{"formula": "reaction Rh(CO)3(NO)⁺(g) → Rh(CO)3(g) + NO⁺(g)", "xc": "ωB97M-V//ωB97X-D3(BJ)", "remark": "not checked against measurements; far from the other functionals", "dissociation energy D_0 [eV]": 3.22}
{"formula": "β-silicon nitride", "case": "S on the N site, most stable configuration of each charge state", "xc": "HSE06", "remark": "a doubtful state; not checked against measurements", "defect level E(+1/-1) − Ev, hydrostatic strain with ΔV/V₀ = -1.5% [eV]": 3.885, "defect level E(+1/-1) − Ev, hydrostatic strain with ΔV/V₀ = +1.5% [eV]": 3.927, "thermodynamic transition level ε(+1/-1) relative to the valence band maximum under -2% biaxial strain in the (001) plane [eV]": 3.849, "thermodynamic transition level ε(+1/-1) relative to the valence band maximum under +2% biaxial strain in the (001) plane [eV]": 3.925, "Fermi level above EV at which the stable charge state changes between +1 and -1, for the lowest-energy defect orientation at -1% strain under uniaxial stress along [100] [eV]": 3.872, "Fermi level above EV at which the stable charge state changes between +1 and -1, for the lowest-energy defect orientation at +1% strain under uniaxial stress along [100] [eV]": 3.881}
{"formula": "polar o-HfO2 with 6.25% of the cations replaced by Sc and 1.56% of the O sites left vacant as compensation", "case": "(111) layer strained biaxially by +2%, random alloy modelled by a single Hf30Sc2O63 SQS, no domain walls, long axis as 1 and polarization direction as 3, fluorite taken as the nonpolar reference", "xc": "PBEsol", "remark": "not checked against measurements", "d33,eff of a clamped film along the film normal [pm/V]": 0.30}
{"formula": "a-HfO2 with an OH site density of 6.7 sites/nm²", "case": "reaction O-[C4H12NSi]* + Hf(OtBu)4 → O-Hf(OtBu)3* + [C4H12NSi]OtBu (Hf(OtBu)4 = tetrakis(tert-butoxo)hafnium) at a full inhibitor layer of bis(dimethylamino)dimethylsilane (bound by SiMe2(NMe2)2 + H* → SiC4H12N* + C2H7N; 1.7 per nm²), 1.19 nm² surface unit cell", "xc": "HSE06-D3(BJ)//r2SCAN+rVV10", "remark": "not checked against measurements; one patch of a glass that a learned potential made; the separated products may be too high", "net reaction energy with reactants and products at infinite separation [eV]": -0.51}
{"formula": "intermetallic AuAl", "sg": "P21/m, #11", "case": "antisite Al on the Au sublattice, Au(2e) site, first neighbor Al at 2.61 Å, monoclinic β = 92°", "xc": "PBEsol + dilute-defect thermodynamics", "remark": "not checked against measurements", "low-T effective defect formation energy, E_f^eff, for the on-stoichiometry crystal [eV]": 0.98}
{"formula": "Ge (germanium)", "case": "Fe interstitial defect", "xc": "r2SCAN with HSE06 band edges", "remark": "a lower state may be missing; a further charge may be stable; this method missed its lab check", "highest stable defect charge state [e]": 1, "minimum stable charge q_min [e]": 0.00}
{"formula": "the reaction CHOH* → COH* + H* on Ni/Si-terminated NiSi(111)", "xc": "RPBE//rev-vdW-DF2", "activation energy from the adsorbed reactant [eV]": 0.88}
{"formula": "gas-phase dissociation AlH2(hmds) → AlH2 + hmds", "case": "hmds: bis(trimethylsilyl)amido", "xc": "PBE0-D3(BJ)//ωB97X-D3(BJ)", "remark": "not checked against measurements", "dissociation energy at 0 K [eV]": 4.58}
{"formula": "boron–vanadium neutral-atom pair in isolation", "case": "lowest electronic state found, head-on collision, vs. center-of-mass energy", "xc": "scalar-relativistic Hartree-Fock", "remark": "not checked against measurements", "r_min at 3000 eV [angstrom]": 0.1854}
{"formula": "interstitial B at the coincidence interface of tetragonal MoSi2(110) with N-terminated TiN(111)", "case": "1 solute per 0.71 nm², 4:9 surface unit cell match, twist angle 0.1°, TiN strain 0.9% and 0.6%", "xc": "PBEsol", "remark": "the same calculation in r2SCAN missed its lab check; an idealized interface, with no sites tried inside the TiN; the fracture surfaces are metastable", "solute-induced change in the work of separation per solute atom in the Rice-Wang model, solute on the TiN side after fracture (negative = embrittling) [eV]": -1.44}
{"formula": "pristine C54 TiSi2(001)", "case": "surface Ti atom (bonded to 8 Si, and to N of the adsorbate; 0.1 Å below the adsorbate-free surface's top heavy atom) beside reacted NO (split into N (on Si and Ti) and O (on Si and Ti)), at a coverage of 0.64/nm²", "xc": "r2SCAN+rVV10", "remark": "the thin slab distorts; the surface is metastable, as it has a lower form; other products may be lower", "shortest Ti-Si bond distance [angstrom]": 2.49, "longest Ti–Si bond length [angstrom]": 2.82, "Ti–N bond length to the adsorbate [angstrom]": 2.46}
{"formula": "amorphous Al2O3 with 7.2 OH per nm²", "case": "SiH2Cl2 adsorbed, 1.11 nm² cell", "xc": "ωB97M-V//r2SCAN+rVV10", "remark": "not checked against measurements; includes a surface proton's move; one patch of a glass that a learned potential made; the slab has a lower form", "molecular ΔE_ads (negative for binding) [eV]": -1.15}
{"formula": "non-crystalline In–Ga–Zn oxide with [In]:[Ga]:[Zn] = 2:1:2", "case": "Zn atom (bonded to 5 O at 1.91 to 2.35 Å), no defects, quench #2", "xc": "LAK on r2SCAN geometries", "remark": "such values missed their lab check; a learned potential made the glass", "⁶⁷Zn C_Q [MHz]": 16.6}
{"formula": "amorphous Ga-Zn mixed oxide with a molar Ga-to-Zn ratio of 2:1", "case": "Ga atom (neighbours O at 1.78, 1.87 and 1.89 Å; nearest metal Ga at 2.77 Å; 1.82 Å from the defect) with the most spin in its sphere at an O vacancy (charge +1; the missing O was bonded to 2 Ga and 2 Zn; nearest metals Ga at 1.8 Å, Ga at 2.0 Å, Zn at 2.5 Å, Zn at 2.5 Å and Zn at 2.8 Å)", "xc": "LAK on r2SCAN geometries", "remark": "a learned potential made the glass; this form is never the stable one in HSE06", "s-channel spin population in the atom's projector augmented-wave sphere [electrons]": 0.057, "l = 1 projected spin population in the atom's PAW augmentation sphere [electrons]": 0.064, "net spin of d character in the atom's projector augmented-wave sphere [electrons]": 0.014}
{"formula": "gas-phase reaction NbF4(hmds) → NbF4 + hmds", "case": "hmds: bis(trimethylsilyl)amido", "xc": "ωB97M-V//PBE0-D3(BJ)", "remark": "not checked against measurements", "BDE at 298 K [kJ mol⁻¹]": 375.4, "free energy change ΔG for the reaction at 298 K, 1 bar [kJ mol⁻¹]": 307, "free energy change ΔG for the reaction at 500 K, 1 bar [kJ mol⁻¹]": 260, "free energy change ΔG for the reaction at 700 K, 1 bar [kJ mol⁻¹]": 214}
{"formula": "rhodium–platinum neutral-atom pair in isolation", "case": "lowest electronic state found, head-on collision, vs. center-of-mass energy", "xc": "scalar-relativistic PBE0", "remark": "not checked against measurements", "r_min at 300 eV [angstrom]": 0.966, "r_min at 1000 eV [angstrom]": 0.736, "r_min at 3000 eV [angstrom]": 0.541}